[AFQMC] tetragonal CO2 (#136): E_coh per atom = 5.695 eV/atom